| compound | case | theory | remark | result |
|---|---|---|---|---|
| wurtzite AlN with Li on 2.08% of the cation sites and Ti on 4.17% of the cation sites | stress-free, one quasi-random Al45Ti2LiN48 cell, uniform polarization reversal through the layered hexagonal structure | GGA-PBEsol | not checked against measurements | transition-state energy for polarization switching, relative to the initial polar state 146.8 meV per formula unit; relative energy of the reversed state (initial state = 0, dopants not redistributed) -1.0 meV per formula unit; half of the polarisation reversal 2P_s along the c-axis 131.6 μC/cm² |
| wurtzite AlN with Ca on 16.7% of the cation sites and Zr on 16.7% of the cation sites | (0001) film at +3% biaxial strain, one quasi-random Al32Ca8Zr8N48 cell, uniform polarization reversal through the layered hexagonal structure | GGA-PBEsol | not checked against measurements | transition-state energy for polarization switching, relative to the initial polar state 114.7 meV per formula unit; relative energy of the reversed state (initial state = 0, dopants not redistributed) -17.6 meV per formula unit; half of the polarisation reversal 2P_s along the c-axis 90.9 μC/cm² |
| tin-doped wurtzite ZnO (2.08% of the cation sites) with 2.08% compensating cation vacancies | stress-free, one quasi-random Zn46SnO48 cell, lowest unconstrained path found for polarization reversal in 48 formula units | GGA-PBEsol | not checked against measurements | transition-state energy for polarization switching, relative to the initial polar state 49.3 meV per formula unit |
| polar Pca2₁ Hf₀.₅Zr₀.₅O₂ with cation-site fractions of 6.25% Al and 6.25% Ta | (001) film at -2% biaxial strain, one quasi-random Hf14Zr14Al2Ta2O64 cell, uniform polarization reversal with the polar and spacer layers swapping roles | r²SCAN | not checked against measurements | transition-state energy for polarization switching, relative to the initial polar state 68.9 meV per formula unit; relative energy of the reversed state (initial state = 0, dopants not redistributed) 10.1 meV per formula unit; half of the polarisation reversal 2P_s along the c-axis 54.9 μC/cm² |
| germanium-doped wurtzite ZnO (2.08% of the cation sites) with 2.08% compensating cation vacancies | stress-free, one quasi-random Zn46GeO48 cell, lowest unconstrained path found for polarization reversal in 48 formula units | r²SCAN | not checked against measurements | transition-state energy for polarization switching, relative to the initial polar state 54.2 meV per formula unit |
| polar orthorhombic (Pca21) HfO2 with Si on 3.12% of the cation sites and Ce on 3.12% of the cation sites | stress-free, one quasi-random Hf30SiCeO64 cell, uniform polarization reversal with the polar and spacer layers swapping roles | r²SCAN | not checked against measurements; another path to the same state is lower | transition-state energy for polarization switching, relative to the initial polar state 38.8 meV per formula unit |
| polar Pca2₁ HfO₂ with cation-site fractions of 6.25% La and 6.25% Nb | (001) film at 0% biaxial strain, one quasi-random Hf28La2Nb2O64 cell, uniform polarization reversal with oxygen crossing the cation planes, through Pbcm | r2SCAN+rVV10 | not checked against measurements | transition-state energy for polarization switching, relative to the initial polar state 150.9 meV per formula unit; relative energy of the reversed state (initial state = 0, dopants not redistributed) 1.8 meV per formula unit; half of the polarisation reversal 2P_s along the c-axis 68.5 μC/cm² |
| Mg/Si co-substituted wurtzite GaN with cation-site fractions of 8.33% Mg and 8.33% Si | (0001) film at -2% biaxial strain, one quasi-random Ga40Mg4Si4N48 cell, uniform polarization reversal through the layered hexagonal structure | LDA | not checked against measurements | transition-state energy for polarization switching, relative to the initial polar state 650.2 meV per formula unit; relative energy of the reversed state (initial state = 0, dopants not redistributed) 2.1 meV per formula unit; half of the polarisation reversal 2P_s along the c-axis 146.0 μC/cm² |
| ferroelectric orthorhombic ZrO₂ (space group Pca21) with 6.25% of the anion sites occupied by S | stress-free, Zr32O60S4 cell, uniform polarization reversal through the tetragonal structure | r²SCAN | not checked against measurements; the tetragonal structure is distorted | transition-state energy for polarization switching, relative to the initial polar state 95.4 meV per formula unit; relative energy of the reversed state (initial state = 0, dopants not redistributed) 0.0 meV per formula unit; half of the polarisation reversal 2P_s along the c-axis 63.2 μC/cm² |
| polar Pca2₁ HfO₂ with cation-site fractions of 3.12% Y and 3.12% V | stress-free, one quasi-random Hf30YVO64 cell, uniform polarization reversal with the polar and spacer layers swapping roles | GGA-PBEsol | not checked against measurements; another path to the same state is lower | transition-state energy for polarization switching, relative to the initial polar state 70.2 meV per formula unit |
| wurtzite Zn0.67Mg0.33O with Se on 8.33% of the anion sites | stress-free, one quasi-random Zn32Mg16O44Se4 cell, lowest unconstrained path found for polarization reversal in 48 formula units | LDA | not checked against measurements | transition-state energy for polarization switching, relative to the initial polar state 52.7 meV per formula unit |
| Mg/Zr co-substituted wurtzite GaN with cation-site fractions of 16.7% Mg and 16.7% Zr | (0001) film at 0% biaxial strain, one quasi-random Ga32Mg8Zr8N48 cell, uniform polarization reversal through the layered hexagonal structure | r²SCAN | not checked against measurements | transition-state energy for polarization switching, relative to the initial polar state 335.6 meV per formula unit; relative energy of the reversed state (initial state = 0, dopants not redistributed) -1.0 meV per formula unit; half of the polarisation reversal 2P_s along the c-axis 118.7 μC/cm² |
| polar orthorhombic (Pca21) Hf₀.₅Zr₀.₅O₂ with La on 3.12% of the cation sites and F on 1.56% of the anion sites | stress-free, one quasi-random Zr16Hf15LaO63F cell, lowest unconstrained path found for polarization reversal in 32 formula units | LDA | not checked against measurements | transition-state energy for polarization switching, relative to the initial polar state 50.8 meV per formula unit |
| polar o-Hf₀.₅Zr₀.₅O₂ with 12.5% of the cations replaced by Ga and 3.12% of the O sites left vacant as compensation | (001) film at 0% biaxial strain, one quasi-random Hf14Zr14Ga4O62 cell, lowest unconstrained path found for polarization reversal in 32 formula units | r2SCAN+rVV10 | not checked against measurements | transition-state energy for polarization switching, relative to the initial polar state 67.6 meV per formula unit |
| polar o-Hf₀.₅Zr₀.₅O₂ with 6.25% of the cations replaced by Mg and 3.12% of the O sites left vacant as compensation | (001) film at 0% biaxial strain, one quasi-random Hf15Zr15Mg2O62 cell, uniform polarization reversal through the tetragonal structure | r2SCAN+rVV10 | not checked against measurements; the tetragonal structure is distorted | transition-state energy for polarization switching, relative to the initial polar state 37.5 meV per formula unit; relative energy of the reversed state (initial state = 0, dopants not redistributed) 6.8 meV per formula unit; half of the polarisation reversal 2P_s along the c-axis 45.6 μC/cm² |
| wurtzite AlN with O on 6.25% of the anion sites and compensating vacancies on 2.08% of the cation sites | (0001) film at 0% biaxial strain, Al47N45O3 cell, lowest unconstrained path found for polarization reversal in 48 formula units | LDA | not checked against measurements | transition-state energy for polarization switching, relative to the initial polar state 85.0 meV per formula unit |
| Ca/Hf co-substituted wurtzite Al₀.₆₇Sc₀.₃₃N with cation-site fractions of 4.17% Ca and 4.17% Hf | stress-free, one quasi-random Al28Sc16Hf2Ca2N48 cell, lowest unconstrained path found for polarization reversal in 48 formula units | r²SCAN | not checked against measurements | transition-state energy for polarization switching, relative to the initial polar state 65.3 meV per formula unit |
| polar Pca2₁ Hf₀.₅Zr₀.₅O₂ with cation-site fractions of 3.12% Ca and 3.12% W | stress-free, one quasi-random Hf15Zr15CaWO64 cell, lowest unconstrained path found for polarization reversal in 32 formula units | r²SCAN | not checked against measurements | transition-state energy for polarization switching, relative to the initial polar state 35.5 meV per formula unit |
| polar o-ZrO₂ with 3.12% of the cations replaced by Be and 1.56% of the O sites left vacant as compensation | (001) film at +2% biaxial strain, one quasi-random Zr31BeO63 cell, uniform polarization reversal with oxygen crossing the cation planes, through Pbcm | r2SCAN+rVV10 | not checked against measurements | transition-state energy for polarization switching, relative to the initial polar state 142.5 meV per formula unit; relative energy of the reversed state (initial state = 0, dopants not redistributed) 16.9 meV per formula unit; half of the polarisation reversal 2P_s along the c-axis 73.7 μC/cm² |
| polar Pca2₁ HfO₂ with cation-site fractions of 6.25% Al and 6.25% Ta | (001) film at -2% biaxial strain, one quasi-random Hf28Al2Ta2O64 cell, uniform polarization reversal with the polar and spacer layers swapping roles | LDA | not checked against measurements | transition-state energy for polarization switching, relative to the initial polar state 80.1 meV per formula unit; relative energy of the reversed state (initial state = 0, dopants not redistributed) 8.7 meV per formula unit; half of the polarisation reversal 2P_s along the c-axis 59.3 μC/cm² |
| silicon-doped wurtzite AlN (6.25% of the cation sites) with 2.08% compensating cation vacancies | (0001) film at -3% biaxial strain, one quasi-random Al44Si3N48 cell, uniform polarization reversal through the layered hexagonal structure | r²SCAN | not checked against measurements | transition-state energy for polarization switching, relative to the initial polar state 636.7 meV per formula unit; relative energy of the reversed state (initial state = 0, dopants not redistributed) -0.2 meV per formula unit; half of the polarisation reversal 2P_s along the c-axis 151.0 μC/cm² |
| polar o-HfO₂ with 6.25% of the cations replaced by La and 1.56% of the O sites left vacant as compensation | (111) film at -2% biaxial strain, one quasi-random Hf30La2O63 cell, uniform polarization reversal through the tetragonal structure | GGA-PBEsol | not checked against measurements | transition-state energy for polarization switching, relative to the initial polar state 63.6 meV per formula unit; relative energy of the reversed state (initial state = 0, dopants not redistributed) 48.9 meV per formula unit; half of the polarisation reversal 2P_s along the c-axis 49.4 μC/cm² |
| wurtzite Al₀.₆₇Sc₀.₃₃N with 16.7% Y on the cation sublattice | (0001) film at +1% biaxial strain, one quasi-random Al24Sc16Y8N48 cell, uniform polarization reversal through the layered hexagonal structure | GGA-PBEsol | not checked against measurements | transition-state energy for polarization switching, relative to the initial polar state 93.0 meV per formula unit; relative energy of the reversed state (initial state = 0, dopants not redistributed) 0.4 meV per formula unit |
| polar o-Hf₀.₅Zr₀.₅O₂ with 6.25% of the cations replaced by Tm and 1.56% of the O sites left vacant as compensation | stress-free, one quasi-random Hf15Zr15Tm2O63 cell, lowest unconstrained path found for polarization reversal in 32 formula units | r²SCAN | not checked against measurements | transition-state energy for polarization switching, relative to the initial polar state 41.1 meV per formula unit |